Computed values

r²SCAN+D3(BJ) predicts that Se5S (P1) (+2% uniaxial strain along [001]) (remark: doubtful) has a lattice constant a of 4.241 Å.

PBE gives Au2NaClBr2 (P3m1) (at 0.5 GPa) a lattice constant a of 4.199 Å, a lattice constant c of 9.469 Å, a density of 7.032 g/cm³, a mean distance to the nearest neighbour of 2.812 Å, a shortest distance from Au to its first shell of neighbours of 2.806 Å and a longest distance from Au to its first shell of neighbours of 2.943 Å.

PBEsol predicts that KLaZrNbO6 (F-43m) (at 10 GPa) has a lattice constant a of 7.993 Å, a density of 5.960 g/cm³, a mean distance to the nearest neighbour of 2.141 Å, a shortest distance from La to its first shell of neighbours of 2.826 Å, a longest distance from La to its first shell of neighbours of 2.826 Å and a change in volume of -4.795 %.

PBEsol predicts that a sheet of CoNiBr4 has a lattice constant a of 3.585 Å, a lattice constant b of 6.311 Å, a mean distance to the nearest neighbour of 2.504 Å and a height between the outermost atoms of 2.829 Å.

PBE+U predicts that Pb3MnNb2O9 (Cm) has a lattice constant a of 5.758 Å, a lattice constant b of 17.40 Å, a lattice constant c of 4.432 Å and a β of the conventional cell of 90.50 °.

r²SCAN predicts that Pd3Ag3Sn2 (Pmm2) (-1.6% biaxial strain in the (100) plane) has a lattice constant a of 4.781 Å, a lattice constant b of 5.765 Å, a lattice constant c of 4.934 Å, a density of 10.75 g/cm³, a mean distance to the nearest neighbour of 2.801 Å and a shortest distance from Ag to its first shell of neighbours of 2.774 Å.

r²SCAN predicts that TaNb5C6 (P-6) (+1% biaxial strain in the (0001) plane) has a lattice constant a of 5.364 Å, a lattice constant c of 5.951 Å, a density of 8.034 g/cm³, a mean distance to the nearest neighbour of 2.171 Å, a shortest distance from Nb to its first shell of neighbours of 2.149 Å and a longest distance from Nb to its first shell of neighbours of 2.228 Å.

PBE gives cubic lanthanum aluminate (+2% biaxial strain in the (111) plane) a lattice constant a of 3.859 Å, a density of 6.183 g/cm³, a mean distance to the nearest neighbour of 2.084 Å, a shortest distance from La to its first shell of neighbours of 2.703 Å, a longest distance from La to its first shell of neighbours of 2.755 Å and a strain normal to the (111) plane of -0.910 %. Measurements on unstrained LaAlO3 (cubic perovskite, Pm-3m) find a = 3.791 Å. Measurements on unstrained LaAlO3 (perovskite, R-3c) find a density of 6.532 g/cm³ (from unit-cell volume).